First-principles data

According to r2SCAN, the strontium magnesium zinc silicide Sr2MgZn4Si3 in P-4m2 has a density of states at the Fermi energy of 0.25 per eV per atom. According to r2SCAN, the magnesium chromium vanadium sulfide MgCr3VS8 in R3m has a magnetic moment of 0.69 μ_B/atom. At the r2SCAN level, SrMgGaSn2 intermetallic in I-4m2 shows a density of states at the Fermi energy of 0.33 per eV per atom. According to r²SCAN+U shifted to the HSE06 gap, FeHfF6 in Immm has a long-wavelength index of refraction of 1.44, an ion-clamped dielectric constant of 2.08, a n(589 nm) of 1.45, a zero-frequency electronic birefringence Δn(0) of 0.009, a birefringence (λ = 589 nm) of 0.010 and an Abbe's number of 62. According to r²SCAN+rVV10 shifted to the HSE06 gap, Pr4N2Te3 in Pnma has a real part of the refractive index for E ∥ a at 589 nm of 3.14, an index of refraction along b at a wavelength of 589 nm of 3.63 and a n (E ∥ c, λ = 589 nm) of 3.26. At the r²SCAN+U level, SrFeF5 in Cm shows an electric field gradient Vzz at Sr of 6.04 ×10²¹ V/m², an asymmetry parameter of the electric field gradient at Sr of 0.31, an abs(CQ) for Sr of 44.5 MHz, a highest Sr NQR frequency of 7.37 MHz, an electric field gradient Vzz at Fe of 6.38 ×10²¹ V/m² and an asymmetry parameter of the electric field gradient at Fe of 0.29. According to r2SCAN, Sn-119 Moessbauer spectrometry of gold tin arsenide AuSnAs2 in C2/m has a Sn isomer shift relative to CaSnO3 or SnO2 of 2.74 mm/s, a Sn quadrupole splitting of -1.05 mm/s, an electric field gradient Vzz at Sn of 11.6 ×10²¹ V/m² and an asymmetry parameter of the electric field gradient at Sn of 0.75. At the r2SCAN level, the iron cobalt tin nitride FeCo2SnN in P4/mmm shows an absorption cross section per particle volume (C_abs/V) for a small sphere immersed in water, 400 to 700 nm of 11 μm²/μm³ and an absorption cross section per particle volume (C_abs/V) for a small sphere immersed in water, 700 to 1350 nm of 3.9 μm²/μm³. At the r²SCAN+rVV10 level, the rubidium titanium antimonide Rb2TiSb2 in Ibam shows an electron effective mass along [001] of 1.5 m₀, a conduction-band effective mass along a of 4.6 m₀ and an effective mass of electrons along the crystallographic b axis of 10 m₀. According to r2SCAN, Ti6PtBi intermetallic in Pm-3 has a B0 of 136 GPa. At the r2SCAN level, Pt2Ga2Al intermetallic in P-3m1 shows an elastic constant C11 of 232 GPa, an elastic constant C12 of 113 GPa, an elastic constant C13 of 119 GPa, an elastic constant C33 of 302 GPa, an elastic constant C44 of 53.8 GPa and an elastic constant C14 of -5.5 GPa. According to r2SCAN, Ti4VS8 in C2/m has a titanium 3d density of states at the Fermi energy per eV per titanium atom of 0.98, a vanadium 3d density of states at the Fermi energy per eV per vanadium atom of 0.43 and a sulfur 3p density of states at the Fermi energy per eV per sulfur atom of 0.086.